formula & symmetry & case & functional & remark & result \\
\hline
silicon nitride (Si$_{3}$N$_{4}$) & - & Si PKA, β-Si$_{3}$N$_{4}$ crystal structure, CN = 4 (N), 182-atom box at 0 K, [-0.9 -0.1 1 -0.09] recoil, 56° from a direct hit on a bonded neighbour, N atom 3.0 Å downrange at a lateral offset of 1.3 Å, single run with E$_{PKA}$ = 81 eV & r²SCAN molecular dynamics & - & distance of the struck atom from its site (at 37.07 fs) 5.62 Å; distance of the struck atom from its site (at 55.72 fs) 6.37 Å \\
aluminum nitride (AlN) & P6$_{3}$mc, hexagonal & Al PKA, wurtzite structure, bonded to 4 N, 192-atom cell at 0 K, kicked along [-0.7 1 -0.3 0.12], 50° from pointing at a bonded neighbour, on a line that passes 0.8 Å from the Al atom 3.0 Å ahead, one trajectory after a recoil of 39.1 eV & r²SCAN molecular dynamics & - & distance of the struck atom from its site (at 3.36 fs) 0.56 Å; distance of the struck atom from its site (at 4.72 fs) 0.77 Å; distance of the struck atom from its site (at 7.54 fs) 1.20 Å; distance of the struck atom from its site (at 10.54 fs) 1.61 Å; distance of the struck atom from its site (at 16.61 fs) 2.27 Å; distance of the struck atom from its site (at 24.52 fs) 2.86 Å \\
silicon (Si) & Fd-3m, cubic & Si PKA, E$_{PKA}$ = 17.2 eV, one run, T = 0 K, 144 atoms, CN = 4 (Si), initial velocity along [1 -0.62 0.12], 43° off the PKA→bonded neighbor vector, impact parameter b = 1.0 Å to Si 3.7 Å ahead & r²SCAN molecular dynamics & - & distance of the struck atom from its site (at 37.35 fs) 2.89 Å; distance of the struck atom from its site (at 55.55 fs) 3.28 Å \\
magnesium oxide (MgO) & Fm-3m, cubic & O PKA, E$_{PKA}$ = 42.8 eV, one run, T = 0 K, 184 atoms, CN = 6 (Mg), initial velocity along [0.2 -0.44 1], 26° off the PKA→bonded neighbor vector, impact parameter b = 0.8 Å to Mg 4.6 Å ahead & r²SCAN molecular dynamics & - & distance of the struck atom from its site (at 2.48 fs) 0.56 Å; distance of the struck atom from its site (at 3.98 fs) 0.88 Å; distance of the struck atom from its site (at 5.54 fs) 1.17 Å; distance of the struck atom from its site (at 8.63 fs) 1.61 Å; distance of the struck atom from its site (at 12.36 fs) 2.07 Å; distance of the struck atom from its site (at 18.88 fs) 2.77 Å \\
germanium (Ge) & Fd-3m, cubic & Ge PKA, E$_{PKA}$ = 20.6 eV, one run, T = 0 K, 144 atoms, CN = 4 (Ge), initial velocity along [-1 0.19 0], 47° off the PKA→bonded neighbor vector, impact parameter b = 1.5 Å to Ge 4.5 Å ahead & r²SCAN molecular dynamics & - & distance of the struck atom from its site (at 5.9 fs) 0.43 Å; distance of the struck atom from its site (at 9.04 fs) 0.66 Å; distance of the struck atom from its site (at 12.3 fs) 0.88 Å; distance of the struck atom from its site (at 17.47 fs) 1.21 Å; distance of the struck atom from its site (at 26.73 fs) 1.77 Å; distance of the struck atom from its site (at 40.26 fs) 2.55 Å \\
SiGe & F-43m, cubic & Ge PKA, 4-fold coordinated by Si, 144 atoms in the cell, 0 K, knock-on direction ≈3° from [111] and 68° from an outward bond vector, Si atom 4.1 Å ahead and 2.1 Å off that line, one run with recoil energy 13.1 eV & r²SCAN molecular dynamics & - & distance of the struck atom from its site (at 60.86 fs) 2.84 Å; distance of the struck atom from its site (at 89.85 fs) 3.61 Å; distance of the struck atom from its site (at 134.48 fs) 4.59 Å; distance of the struck atom from its site (at 199.07 fs) 5.35 Å; distance of the struck atom from its site (at 298.43 fs) 5.22 Å; distance of the struck atom from its site (at 442.51 fs) 4.31 Å \\
SiC & P63mc & recoiling Si atom, 4H polytype, on one of the polytype's inequivalent sites, bonded to 4 C, 192-atom cell at 0 K, kicked about 3° off the line of one of its bonds, away from that neighbour, 69° from pointing at a bonded neighbour, 69° from the c axis, on a line that passes 1.6 Å from the C atom 3.2 Å ahead, one trajectory after a recoil of 24.8 eV & r²SCAN molecular dynamics & - & distance of the struck atom from its site (at 38.94 fs) 2.85 Å; distance of the struck atom from its site (at 55.05 fs) 3.07 Å; distance of the struck atom from its site (at 84.29 fs) 3.00 Å; distance of the struck atom from its site (at 123.28 fs) 3.34 Å; distance of the struck atom from its site (at 185.01 fs) 3.89 Å; distance of the struck atom from its site (at 275.99 fs) 3.63 Å \\
carbon (C) & Fd-3m, cubic & C PKA, 4-fold coordinated by C, 184 atoms in the cell, 0 K, knock-on direction ≈3° from [110] and 37° from an outward bond vector, C atom 2.5 Å ahead and 0.1 Å off that line, one run with recoil energy 61.6 eV & r²SCAN molecular dynamics & - & distance of the struck atom from its site (at 2.15 fs) 0.66 Å; distance of the struck atom from its site (at 3.27 fs) 0.96 Å; distance of the struck atom from its site (at 4.9 fs) 1.38 Å; distance of the struck atom from its site (at 7.16 fs) 1.83 Å; distance of the struck atom from its site (at 10.89 fs) 2.27 Å; distance of the struck atom from its site (at 16.48 fs) 2.87 Å \\
hafnium oxide (HfO$_{2}$) & - & O PKA, monoclinic baddeleyite, a < b < c, β = 99°, PKA coordinated by 4 Hf, 192-atom supercell at 0 K, recoil direction about 3° from [001] and 50° from the direction to a bonded neighbor, impact parameter 0.2 Å to the O atom 2.6 Å ahead, single trajectory at a PKA energy of 20.6 eV & r²SCAN molecular dynamics & may be off, as a trajectory didn't conserve energy well & distance of the struck atom from its site (at 27.36 fs) 2.39 Å; distance of the struck atom from its site (at 41.97 fs) 2.53 Å; distance of the struck atom from its site (at 62.26 fs) 2.37 Å; distance of the struck atom from its site (at 95.95 fs) 2.37 Å; distance of the struck atom from its site (at 140.44 fs) 2.40 Å; distance of the struck atom from its site (at 209.15 fs) 2.22 Å \\
silica (SiO$_{2}$) & - & O PKA, α-quartz form, 0 K, 180-atom system, one knock-on event transferring 35.7 eV in the [-0.37 -0.63 1 -0.83] direction to an atom with 2 bonded Si neighbours, aimed 23° away from one, initial line of flight missing the Si site 1.5 Å ahead by 0.6 Å & r²SCAN molecular dynamics & - & distance of the struck atom from its site (at 313.09 fs) 2.17 Å \\